First-principles data

Within PBEsol, randomly placed Ta atoms on Ir sites in Ir (space group Fm-3m) (12.0 per 100 lattice sites) is found to have a shortest distance from Ta to the nearest Ta of 2.75 Å, a shortest distance from Ta to the nearest Ir of 2.60 Å and a shortest distance from Ir to the nearest Ir of 2.64 Å.